Simulation summary

| crystal | case | functional | shortest bond from adsorbate N to surface Y [Å] | shortest bond from adsorbate H to surface Y [Å] | shortest bond from adsorbate W to surface O [Å] | largest W-N bond length change, adsorbed minus free molecule [Å] | largest C-N bond length change, adsorbed minus free molecule [Å] | largest C-H bond length change, adsorbed minus free molecule [Å] |
|---|---|---|---|---|---|---|---|---|
| W(NtBu)2(NMe2)2 adsorbed on bare bixbyite Y2O3(111) | coverage 0.52 per nm², intact | r²SCAN+rVV10 | 2.48 | 2.46 | 2.06 | 0.201 | 0.024 | 0.018 |